First-principles data

When the reaction O(surface) + H2S(g) → S(surface) + H2O(g) on initially bare α-Al2O3(1-102), after replacing 0.8 O per nm² by S (periodic surface cell, 1.22 nm² in area) is calculated with rev-vdW-DF2//r²SCAN+rVV10 (remark: not checked against measurements), the mean reaction energy (from zero up to this coverage) is 0.61 eV.